ZnCu2SiSe3S (Cm), 600 K / r2SCAN meta-GGA / lattice contribution to the thermal conductivity along a within one grain of size 100 nm 1.5 W/m·K / lattice thermal conductivity along the b axis within a single 100 nm grain 1.5 W/m·K / single-grain lattice thermal conductivity κl (c axis, 100 nm grain) 1.4 W/m·K
MnMgCa2Se4 (P2/m), 600 K / r2SCAN meta-GGA / lattice contribution to the thermal conductivity along a within one grain of size 100 nm 1.4 W/m·K / lattice thermal conductivity along the b axis within a single 100 nm grain 1.4 W/m·K / single-grain lattice thermal conductivity κl (c axis, 100 nm grain) 1.4 W/m·K